{"formula": "coordination of the C6H5O7³⁻ ligand to [Sn(H2O)5]²⁺ that forms [Sn(C6H5O7)(H2O)]⁻ and liberates 4 H2O under aqueous conditions", "case": "ligand, in any protonation state: citrate", "xc": "PBE0-D3(BJ)/SMD//B3LYP-D4 with no outer waters", "remark": "the same calculation in ωB97M-V/SMD missed its lab check; the method's mean absolute error on like measurements is 8.8 log units", "base-10 logarithm of the binding constant K at 25 °C": 30.5}
{"formula": "the aqueous equilibrium [Cu(H2O)4]⁺ + CH2N5⁻ ⇌ [Cu(CH2N5)(H2O)] + 3 H2O", "case": "ligand, in any protonation state: 5-aminotetrazolate", "xc": "DLPNO-CCSD(T)/CBS//B3LYP-D4 plus ωB97M-V/SMD solvation with no outer waters", "remark": "the same calculation in ωB97M-V/SMD missed its lab check; the method's mean absolute error on like measurements is 9.5 log units", "base-10 logarithm of the binding constant K at 25 °C": 13.9}
{"formula": "binding of the HO2⁻ anion to [Zn(H2O)6]²⁺ yielding [Zn(HO2)(H2O)5]⁺ + H2O in water", "case": "ligand, in any protonation state: peroxide", "xc": "ωB97M-V/SMD//B3LYP-D4 with 12 explicit outer waters", "remark": "this method missed its lab check; the method's mean absolute error on like measurements is 1.8 log units", "base-10 logarithm of the binding constant K at 25 °C": 4.2, "Δ_rG⦵(25 °C) [kJ mol⁻¹]": -24.1}
{"formula": "reaction [Ag(H2O)4]⁺ + Cl⁻ ⇌ [AgCl(H2O)3] + H2O in aqueous solution", "xc": "r2SCAN-D4/SMD//B3LYP-D4 with 12 explicit outer waters", "remark": "the same calculation in ωB97M-V/SMD missed its lab check; the method's mean absolute error on like measurements is 1.9 log units", "base-10 logarithm of the binding constant K at 25 °C": 1.9}